a learned potential gives LiSrYS3 in C2/m, monoclinic (pair: Sr Y) a cost of the cheapest exchange of two atoms by a learned potential, in cells that it relaxed and DFT didn't of 0.73 eV and a height of the lowest other order in the smallest cells, or in any if it lies clearly below the crystal, by a learned potential, in cells that it relaxed and DFT didn't of 39 meV per atom. a learned potential gives Na2MgIn in F-43m, cubic (pair: In Mg) a cost of the cheapest exchange of two atoms by a learned potential, in cells that it relaxed and DFT didn't of 0.30 eV and a height of the lowest other order in the smallest cells, or in any if it lies clearly below the crystal, by a learned potential, in cells that it relaxed and DFT didn't of 15 meV per atom. a learned potential predicts that SrCaMg in P4/nmm, tetragonal (pair: Ca Sr) has a cost of the cheapest exchange of two atoms by a learned potential, in cells that it relaxed and DFT didn't of 0.08 eV and a height of the lowest other order in the smallest cells, or in any if it lies clearly below the crystal, by a learned potential, in cells that it relaxed and DFT didn't of 3 meV per atom. a learned potential gives HfZrTi2As2 in I4mm (pair: Hf Zr) a cost of the cheapest exchange of two atoms by a learned potential, in cells that it relaxed and DFT didn't of 0.00 eV and a height of the lowest other order in the smallest cells, or in any if it lies clearly below the crystal, by a learned potential, in cells that it relaxed and DFT didn't of 0.0 meV per atom. a learned potential gives Sc2In4O9 in P-3c1, trigonal (pair: In Sc) a cost of the cheapest exchange of two atoms by a learned potential, in cells that it relaxed and DFT didn't of -0.11 eV and a height of the lowest other order in the smallest cells, or in any if it lies clearly below the crystal, by a learned potential, in cells that it relaxed and DFT didn't of -7 meV per atom. a learned potential predicts that Hf2AlC MAX phase in P6_3/mmc, hexagonal (pair: Al Hf) has a cost of the cheapest exchange of two atoms by a learned potential, in cells that it relaxed and DFT didn't of 3.51 eV and a height of the lowest other order in the smallest cells, or in any if it lies clearly below the crystal, by a learned potential, in cells that it relaxed and DFT didn't of 277 meV per atom. a learned potential gives ordered Hg0.25Zn0.75Te in I-42m, tetragonal (pair: Hg Zn) a cost of the cheapest exchange of two atoms by a learned potential, in cells that it relaxed and DFT didn't of 0.02 eV and a height of the lowest other order in the smallest cells, or in any if it lies clearly below the crystal, by a learned potential, in cells that it relaxed and DFT didn't of 2 meV per atom. a learned potential predicts that MnFeCo6 in Amm2, orthorhombic (pair: Fe Mn) has a cost of the cheapest exchange of two atoms by a learned potential, in cells that it relaxed and DFT didn't of -0.03 eV and a height of the lowest other order in the smallest cells, or in any if it lies clearly below the crystal, by a learned potential, in cells that it relaxed and DFT didn't of -2 meV per atom.